{"formula": "the aqueous oxidation of the Ge-Si bond of GeH2(OH)-SiH3 (a cluster model of SiGe) by peracetic acid", "case": "3 further explicit waters, etchant at 1 mol/L, multistep oxidation", "xc": "ωB97M-V/SMD//B3LYP-D4", "remark": "this method missed its lab check; the change with temperature is unreliable; ωB97M-V's barriers for Ge and SiGe are far above those from measured etch rates", "Gibbs energy of activation at 80 °C taken as the largest increase from the reactants or any preceding minimum [kJ/mol]": 89.7, "base-10 logarithm of the per-bond Eyring rate in s⁻¹ at 80 °C and an etchant concentration of 1 mol L⁻¹": -0.4}
{"formula": "Si-O scission by HF with H3PO4 (aqueous, SiO2 modeled as the cluster SiF3-OSiH3)", "case": "3 further explicit waters, etchant at 1 mol/L, its parts already together, associative path", "xc": "ωB97M-V/SMD//B3LYP-D4", "remark": "this method missed its lab check; the change with temperature is unreliable", "Gibbs energy of activation at 80 °C taken as the largest increase from the reactants or any preceding minimum [kJ/mol]": 47.5, "log10 of the pseudo-first-order Eyring rate constant per bond in s⁻¹ at 80 °C and 1 mol/L preassociated etchant": 5.8, "Gibbs energy of activation at 160 °C taken as the largest increase from the reactants or any preceding minimum [kJ/mol]": 62.3, "log10 of the pseudo-first-order Eyring rate constant per bond in s⁻¹ at 160 °C and 1 mol/L preassociated etchant": 5.4}
{"formula": "aqueous oxidation of the Si-C bond of Si(OH)3-CH2SiH3 (a cluster model of SiC or SiCO) by H2O2 with F⁻", "case": "3 further explicit waters, etchant at 1 mol/L, its parts already together, multistep oxidation", "xc": "ωB97M-V/SMD//B3LYP-D4", "remark": "this method missed its lab check; the change with temperature is unreliable", "Gibbs energy of activation at 80 °C taken as the largest increase from the reactants or any preceding minimum [kJ/mol]": 168.1, "log10 of the pseudo-first-order Eyring rate constant per bond in s⁻¹ at 80 °C and 1 mol/L preassociated etchant": -12.0}
{"formula": "acid hydrolysis of the In–N bond in the InN cluster model InCl2(H2O)-NH2 by aqueous H3O⁺", "case": "3 further explicit waters, etchant at 1 mol/L, hydrolysis", "xc": "ωB97M-V/SMD//B3LYP-D4", "remark": "this method missed its lab check; the change with temperature is unreliable; the metal has fewer neighbors than in many solids, so may react far more easily than its film; the metal may hold too few waters; ωB97M-V's barriers on metals are below measured ones", "Gibbs energy of activation at 80 °C taken as the largest increase from the reactants or any preceding minimum [kJ/mol]": 62.8, "base-10 logarithm of the per-bond Eyring rate in s⁻¹ at 80 °C and an etchant concentration of 1 mol L⁻¹": 3.6, "Gibbs energy of activation at 160 °C taken as the largest increase from the reactants or any preceding minimum [kJ/mol]": 63.9, "base-10 logarithm of the per-bond Eyring rate in s⁻¹ at 160 °C and an etchant concentration of 1 mol L⁻¹": 5.2}
{"formula": "the aqueous cleavage of the Al-N bond of Al(OH)2(H2O)-NHAl(OH)2(H2O) (a cluster model of AlN) by water (helped by NH3)", "case": "3 further explicit waters, etchant at 1 mol/L, hydrolysis", "xc": "ωB97M-V/SMD//B3LYP-D4", "remark": "this method missed its lab check; the change with temperature is unreliable; the metal has fewer neighbors than in many solids, so may react far more easily than its film; the metal may hold too few waters; ωB97M-V's barriers on metals are below measured ones; forms with a further bridge, which can be much lower, were left out", "Gibbs energy of activation at 80 °C taken as the largest increase from the reactants or any preceding minimum [kJ/mol]": 53.2, "base-10 logarithm of the per-bond Eyring rate in s⁻¹ at 80 °C and an etchant concentration of 1 mol L⁻¹": 5.0}
{"formula": "the aqueous cleavage of the In-O bond of In(OH)2(H2O)-OSi(OH)3 (a cluster model of a silicate of In) by acid hydrolysis with H3O⁺", "case": "3 further explicit waters, etchant at 1 mol/L, hydrolysis", "xc": "ωB97M-V/SMD//B3LYP-D4", "remark": "this method missed its lab check; the change with temperature is unreliable; the metal has fewer neighbors than in many solids, so may react far more easily than its film; the metal may hold too few waters; ωB97M-V's barriers on metals are below measured ones; forms with a further bridge, which can be much lower, were left out", "Gibbs energy of activation at 80 °C taken as the largest increase from the reactants or any preceding minimum [kJ/mol]": 43.3, "base-10 logarithm of the per-bond Eyring rate in s⁻¹ at 80 °C and an etchant concentration of 1 mol L⁻¹": 6.5, "Gibbs energy of activation at 160 °C taken as the largest increase from the reactants or any preceding minimum [kJ/mol]": 45.2, "base-10 logarithm of the per-bond Eyring rate in s⁻¹ at 160 °C and an etchant concentration of 1 mol L⁻¹": 7.5}
{"formula": "the aqueous cleavage of the Zr-O bond of Zr(OH)3-OSi(OH)3 (a cluster model of a silicate of Zr) by HF", "case": "3 further explicit waters, etchant at 1 mol/L, a path on which the metal first binds the new group", "xc": "ωB97M-V/SMD//B3LYP-D4", "remark": "this method missed its lab check; the change with temperature is unreliable; the metal has fewer neighbors than in many solids, so may react far more easily than its film; the metal may hold too few waters; ωB97M-V's barriers on metals are below measured ones; forms with a further bridge, which can be much lower, were left out", "Gibbs energy of activation at 80 °C taken as the largest increase from the reactants or any preceding minimum [kJ/mol]": 57.5, "base-10 logarithm of the per-bond Eyring rate in s⁻¹ at 80 °C and an etchant concentration of 1 mol L⁻¹": 4.4}
{"formula": "F⁻-induced B–O bond scission in the B2O3 model cluster B(OH)2-OB(OH)2 in water", "case": "3 further explicit waters, etchant at 1 mol/L, associative path", "xc": "ωB97M-V/SMD//B3LYP-D4", "remark": "this method missed its lab check; the change with temperature is unreliable", "Gibbs energy of activation at 80 °C taken as the largest increase from the reactants or any preceding minimum [kJ/mol]": 78.7, "base-10 logarithm of the per-bond Eyring rate in s⁻¹ at 80 °C and an etchant concentration of 1 mol L⁻¹": 1.2}
{"formula": "Ge-O bond breaking by HCl(aq) in GeO2 modeled as a Ge(OH)3-OGe(OH)3 cluster", "case": "3 further explicit waters, etchant at 1 mol/L, its parts already together, associative path", "xc": "ωB97M-V/SMD//B3LYP-D4", "remark": "this method missed its lab check; the change with temperature is unreliable", "Gibbs energy of activation at 80 °C taken as the largest increase from the reactants or any preceding minimum [kJ/mol]": 32.0, "log10 of the pseudo-first-order Eyring rate constant per bond in s⁻¹ at 80 °C and 1 mol/L preassociated etchant": 8.1}
{"formula": "aqueous-phase HF attack that cleaves the In–O bond of the In-silicate model cluster In(OH)2(H2O)-OSi(OH)3", "case": "3 further explicit waters, etchant at 1 mol/L, a path on which the metal first binds the new group", "xc": "ωB97M-V/SMD//B3LYP-D4", "remark": "this method missed its lab check; the change with temperature is unreliable; the metal has fewer neighbors than in many solids, so may react far more easily than its film; the metal may hold too few waters; ωB97M-V's barriers on metals are below measured ones; forms with a further bridge, which can be much lower, were left out", "Gibbs energy of activation at 80 °C taken as the largest increase from the reactants or any preceding minimum [kJ/mol]": 38.7, "base-10 logarithm of the per-bond Eyring rate in s⁻¹ at 80 °C and an etchant concentration of 1 mol L⁻¹": 7.1}
{"formula": "aqueous Si–O hydrolysis (cluster: Si(OSiH3)F2-OSiH3, model for: SiO2, reagent: H2O, assisting species: H2SO4)", "case": "3 further explicit waters, etchant at 1 mol/L, its parts already together, associative path", "xc": "ωB97M-V/SMD//B3LYP-D4", "remark": "this method missed its lab check; the change with temperature is unreliable", "Gibbs energy of activation at 80 °C taken as the largest increase from the reactants or any preceding minimum [kJ/mol]": 70.5, "log10 of the pseudo-first-order Eyring rate constant per bond in s⁻¹ at 80 °C and 1 mol/L preassociated etchant": 2.4, "Gibbs energy of activation at 160 °C taken as the largest increase from the reactants or any preceding minimum [kJ/mol]": 87.3, "log10 of the pseudo-first-order Eyring rate constant per bond in s⁻¹ at 160 °C and 1 mol/L preassociated etchant": 2.4}
{"formula": "cleavage of the Si–H bond in the Si(GeH3)3–H cluster model of SiGe by HF2⁻ in aqueous solution", "case": "3 further explicit waters, etchant at 1 mol/L, associative path", "xc": "ωB97M-V/SMD//B3LYP-D4", "remark": "this method missed its lab check; the change with temperature is unreliable", "Gibbs energy of activation at 80 °C taken as the largest increase from the reactants or any preceding minimum [kJ/mol]": 99.7, "base-10 logarithm of the per-bond Eyring rate in s⁻¹ at 80 °C and an etchant concentration of 1 mol L⁻¹": -1.9}
{"formula": "B–O bond cleavage in the borosilicate glass cluster model [B(OH)2F-OSiH3]⁻ by OH⁻ in aqueous solution", "case": "3 further explicit waters, etchant at 1 mol/L, dissociative path", "xc": "ωB97M-V/SMD//B3LYP-D4", "remark": "this method missed its lab check; the change with temperature is unreliable; continuum solvation is poor at so high a charge", "Gibbs energy of activation at 80 °C taken as the largest increase from the reactants or any preceding minimum [kJ/mol]": 91.2, "base-10 logarithm of the per-bond Eyring rate in s⁻¹ at 80 °C and an etchant concentration of 1 mol L⁻¹": -0.6}
{"formula": "F⁻-induced Ge–O bond scission in the SiGe model cluster GeH2(SiH3)-OH in water", "case": "3 further explicit waters, etchant at 1 mol/L, associative path", "xc": "ωB97M-V/SMD//B3LYP-D4", "remark": "this method missed its lab check; the change with temperature is unreliable; rough, as its top isn't a saddle", "Gibbs energy of activation at 80 °C taken as the largest increase from the reactants or any preceding minimum [kJ/mol]": 93.9, "base-10 logarithm of the per-bond Eyring rate in s⁻¹ at 80 °C and an etchant concentration of 1 mol L⁻¹": -1.0}
{"formula": "aqueous cleavage of the Si-H bond of SiH(SiH3)2-H (a cluster model of silicon) by HO2⁻ (keeping its O-O bond)", "case": "3 further explicit waters, etchant at 1 mol/L, associative path", "xc": "ωB97M-V/SMD//B3LYP-D4", "remark": "this method missed its lab check; the change with temperature is unreliable", "Gibbs energy of activation at 80 °C taken as the largest increase from the reactants or any preceding minimum [kJ/mol]": 85.3, "base-10 logarithm of the per-bond Eyring rate in s⁻¹ at 80 °C and an etchant concentration of 1 mol L⁻¹": 0.2}
{"formula": "the aqueous cleavage of the Si-N bond of Si(NH2)(OH)2-NHSiH3 (a cluster model of silicon nitride) by HF2⁻", "case": "3 further explicit waters, etchant at 1 mol/L, associative path", "xc": "ωB97M-V/SMD//B3LYP-D4", "remark": "this method missed its lab check; the change with temperature is unreliable; probably overstates the barrier, as another protonated group would leave first; ωB97M-V's Si-N barriers are far below those from measured etch rates", "Gibbs energy of activation at 80 °C taken as the largest increase from the reactants or any preceding minimum [kJ/mol]": 62.6, "base-10 logarithm of the per-bond Eyring rate in s⁻¹ at 80 °C and an etchant concentration of 1 mol L⁻¹": 3.6}
{"formula": "the aqueous cleavage of the Si-O bond of Si(OH)3-OSiH3 (a cluster model of SiO2) by NH2O⁻", "case": "3 further explicit waters, etchant at 1 mol/L, associative path", "xc": "ωB97M-V/SMD//B3LYP-D4", "remark": "this method missed its lab check; the change with temperature is unreliable", "Gibbs energy of activation at 80 °C taken as the largest increase from the reactants or any preceding minimum [kJ/mol]": 57.0, "base-10 logarithm of the per-bond Eyring rate in s⁻¹ at 80 °C and an etchant concentration of 1 mol L⁻¹": 4.4}
{"formula": "aqueous cleavage of the B-O bond of [B(OH)2F-OSiH3]⁻ (a cluster model of borosilicate glass) by H3PO4", "case": "3 further explicit waters, etchant at 1 mol/L, dissociative path", "xc": "ωB97M-V/SMD//B3LYP-D4", "remark": "this method missed its lab check; the change with temperature is unreliable", "Gibbs energy of activation at 80 °C taken as the largest increase from the reactants or any preceding minimum [kJ/mol]": 43.2, "base-10 logarithm of the per-bond Eyring rate in s⁻¹ at 80 °C and an etchant concentration of 1 mol L⁻¹": 6.5, "Gibbs energy of activation at 160 °C taken as the largest increase from the reactants or any preceding minimum [kJ/mol]": 59.3, "base-10 logarithm of the per-bond Eyring rate in s⁻¹ at 160 °C and an etchant concentration of 1 mol L⁻¹": 5.8}
{"formula": "the aqueous cleavage of the Si-N bond of Si(NH2)3-N(SiH3)2 (a cluster model of silicon nitride) by F⁻ with NH4⁺", "case": "3 further explicit waters, etchant at 1 mol/L, its parts already together, associative path", "xc": "ωB97M-V/SMD//B3LYP-D4", "remark": "this method missed its lab check; the change with temperature is unreliable; probably overstates the barrier, as another protonated group would leave first; ωB97M-V's Si-N barriers are far below those from measured etch rates", "Gibbs energy of activation at 80 °C taken as the largest increase from the reactants or any preceding minimum [kJ/mol]": 69.5, "log10 of the pseudo-first-order Eyring rate constant per bond in s⁻¹ at 80 °C and 1 mol/L preassociated etchant": 2.6}
{"formula": "silicon oxidation by aqueous H2O2 in the cluster approximation (Si-Si bond of SiH2(OH)-SiH2SiH3)", "case": "3 further explicit waters, etchant at 1 mol/L, multistep oxidation", "xc": "ωB97M-V/SMD//B3LYP-D4", "remark": "this method missed its lab check; the change with temperature is unreliable", "Gibbs energy of activation at 80 °C taken as the largest increase from the reactants or any preceding minimum [kJ/mol]": 118.9, "base-10 logarithm of the per-bond Eyring rate in s⁻¹ at 80 °C and an etchant concentration of 1 mol L⁻¹": -4.7}
{"formula": "the aqueous oxidation of the Si-Ge bond of SiH2(GeH3)-GeH3 (a cluster model of SiGe) by HO2⁻", "case": "3 further explicit waters, etchant at 1 mol/L, multistep oxidation", "xc": "ωB97M-V/SMD//B3LYP-D4", "remark": "this method missed its lab check; the change with temperature is unreliable; ωB97M-V's barriers for Ge and SiGe are far above those from measured etch rates", "Gibbs energy of activation at 80 °C taken as the largest increase from the reactants or any preceding minimum [kJ/mol]": 66.6, "base-10 logarithm of the per-bond Eyring rate in s⁻¹ at 80 °C and an etchant concentration of 1 mol L⁻¹": 3.0}
{"formula": "Si-O scission by HF with HCl (aqueous, SiO2 modeled as the cluster Si(OSiH3)F2-OSiH3)", "case": "3 further explicit waters, etchant at 1 mol/L, its parts already together, associative path", "xc": "ωB97M-V/SMD//B3LYP-D4", "remark": "this method missed its lab check; the change with temperature is unreliable", "Gibbs energy of activation at 80 °C taken as the largest increase from the reactants or any preceding minimum [kJ/mol]": 58.6, "log10 of the pseudo-first-order Eyring rate constant per bond in s⁻¹ at 80 °C and 1 mol/L preassociated etchant": 4.2}
{"formula": "aqueous cleavage of the Hf-O bond of Hf(OH)3-OTi(OH)3 (a cluster model of doped or mixed HfO2) by H2O2 (keeping its O-O bond)", "case": "3 further explicit waters, etchant at 1 mol/L, a path on which the metal first binds the new group", "xc": "ωB97M-V/SMD//B3LYP-D4", "remark": "this method missed its lab check; the change with temperature is unreliable; the metal has fewer neighbors than in many solids, so may react far more easily than its film; the metal may hold too few waters; ωB97M-V's barriers on metals are below measured ones; forms with a further bridge, which can be much lower, were left out", "Gibbs energy of activation at 80 °C taken as the largest increase from the reactants or any preceding minimum on or off the reaction path [kJ/mol]": 78.2, "base-10 logarithm of the per-bond Eyring rate in s⁻¹ at 80 °C and an etchant concentration of 1 mol L⁻¹": 1.3}
{"formula": "H3PO4-mediated Ga–N bond scission in aqueous [Ga(OH)3–NH2]⁻ (cluster model for GaN in alkaline media)", "case": "3 further explicit waters, etchant at 1 mol/L, a path on which the metal first binds the new group", "xc": "ωB97M-V/SMD//B3LYP-D4", "remark": "this method missed its lab check; the change with temperature is unreliable; the metal has fewer neighbors than in many solids, so may react far more easily than its film; the metal may hold too few waters; ωB97M-V's barriers on metals are below measured ones", "Gibbs energy of activation at 80 °C taken as the largest increase from the reactants or any preceding minimum [kJ/mol]": 33.8, "base-10 logarithm of the per-bond Eyring rate in s⁻¹ at 80 °C and an etchant concentration of 1 mol L⁻¹": 7.9, "Gibbs energy of activation at 160 °C taken as the largest increase from the reactants or any preceding minimum [kJ/mol]": 34.4, "base-10 logarithm of the per-bond Eyring rate in s⁻¹ at 160 °C and an etchant concentration of 1 mol L⁻¹": 8.8}
{"formula": "aqueous cleavage of the Si-O bond of Si(OH)2-O in the ring Si(OH)2O(Si(OH)2O)2 (a cluster model of strained SiO2) by water", "case": "3 further explicit waters, in pure water, associative path", "xc": "ωB97M-V/SMD//B3LYP-D4", "remark": "this method missed its lab check; the change with temperature is unreliable", "Gibbs energy of activation at 80 °C taken as the largest increase from the reactants or any preceding minimum [kJ/mol]": 92.5, "log10 of the pseudo-first-order Eyring rate constant per bond in s⁻¹ at 80 °C in pure water": -0.8, "Gibbs energy of activation at 160 °C taken as the largest increase from the reactants or any preceding minimum [kJ/mol]": 109.0, "log10 of the pseudo-first-order Eyring rate constant per bond in s⁻¹ at 160 °C in pure water": -0.2}
{"formula": "Si–Ge scission by 2 HF(aq) in the Si(GeH3)(OH)2-GeH3 cluster representing SiGe", "case": "3 further explicit waters, etchant at 1 mol/L, its parts already together, associative path", "xc": "ωB97M-V/SMD//B3LYP-D4", "remark": "this method missed its lab check; the change with temperature is unreliable; ωB97M-V's barriers for Ge and SiGe are far above those from measured etch rates", "Gibbs energy of activation at 80 °C taken as the largest increase from the reactants or any preceding minimum [kJ/mol]": 74.1, "log10 of the pseudo-first-order Eyring rate constant per bond in s⁻¹ at 80 °C and 1 mol/L preassociated etchant": 1.9}
{"formula": "the aqueous oxidation of the Si-H bond of SiH2F-H by H2O2", "case": "3 further explicit waters, etchant at 1 mol/L, multistep oxidation", "xc": "ωB97M-V/SMD//B3LYP-D4", "remark": "this method missed its lab check; the change with temperature is unreliable", "Gibbs energy of activation at 80 °C taken as the largest increase from the reactants or any preceding minimum [kJ/mol]": 110.0, "base-10 logarithm of the per-bond Eyring rate in s⁻¹ at 80 °C and an etchant concentration of 1 mol L⁻¹": -3.4}
{"formula": "aqueous-phase reaction of HF2⁻/NH4⁺ with the low-k OSG model cluster Si(CH3)(OH)2–OSiH3 that breaks the Si–O bond", "case": "3 further explicit waters, etchant at 1 mol/L, its parts already together, associative path", "xc": "ωB97M-V/SMD//B3LYP-D4", "remark": "this method missed its lab check; the change with temperature is unreliable", "Gibbs energy of activation at 80 °C taken as the largest increase from the reactants or any preceding minimum [kJ/mol]": 85.5, "log10 of the pseudo-first-order Eyring rate constant per bond in s⁻¹ at 80 °C and 1 mol/L preassociated etchant": 0.2}
{"formula": "Si–Ge bond cleavage in SiHF2-GeH3 (a cluster model of SiGe) by HF2⁻ in aqueous solution", "case": "3 further explicit waters, etchant at 1 mol/L, associative path", "xc": "ωB97M-V/SMD//B3LYP-D4", "remark": "this method missed its lab check; the change with temperature is unreliable; ωB97M-V's barriers for Ge and SiGe are far above those from measured etch rates", "Gibbs energy of activation at 80 °C taken as the largest increase from the reactants or any preceding minimum [kJ/mol]": 39.7, "base-10 logarithm of the per-bond Eyring rate in s⁻¹ at 80 °C and an etchant concentration of 1 mol L⁻¹": 7.0}
{"formula": "Si(OSiH3)2(OH)–CH3 + HF2⁻(aq) (Si–C cleavage, low-k SiCOH cluster model)", "case": "3 further explicit waters, etchant at 1 mol/L, associative path", "xc": "ωB97M-V/SMD//B3LYP-D4", "remark": "this method missed its lab check; the change with temperature is unreliable", "Gibbs energy of activation at 80 °C taken as the largest increase from the reactants or any preceding minimum [kJ/mol]": 169.1, "base-10 logarithm of the per-bond Eyring rate in s⁻¹ at 80 °C and an etchant concentration of 1 mol L⁻¹": -12.1}
{"formula": "the aqueous cleavage of the Si-N bond of Si(OH)3-NH2 (a cluster model of silicon nitride) by H3PO4 with H3O⁺", "case": "3 further explicit waters, etchant at 1 mol/L, its parts already together, associative path", "xc": "ωB97M-V/SMD//B3LYP-D4", "remark": "this method missed its lab check; the change with temperature is unreliable; ωB97M-V's Si-N barriers are far below those from measured etch rates", "Gibbs energy of activation at 80 °C taken as the largest increase from the reactants or any preceding minimum [kJ/mol]": 22.5, "log10 of the pseudo-first-order Eyring rate constant per bond in s⁻¹ at 80 °C and 1 mol/L preassociated etchant": 9.5, "Gibbs energy of activation at 160 °C taken as the largest increase from the reactants or any preceding minimum [kJ/mol]": 21.4, "log10 of the pseudo-first-order Eyring rate constant per bond in s⁻¹ at 160 °C and 1 mol/L preassociated etchant": 10.4}
{"formula": "HO2⁻ oxidation of the silicon–hydrogen bond of Si(OH)F2-H in aqueous medium", "case": "3 further explicit waters, etchant at 1 mol/L, multistep oxidation", "xc": "ωB97M-V/SMD//B3LYP-D4", "remark": "this method missed its lab check; the change with temperature is unreliable; probably too high, as this functional overestimates saddles with a long O-O bond", "Gibbs energy of activation at 80 °C taken as the largest increase from the reactants or any preceding minimum on or off the reaction path [kJ/mol]": 82.6, "base-10 logarithm of the per-bond Eyring rate in s⁻¹ at 80 °C and an etchant concentration of 1 mol L⁻¹": 0.7}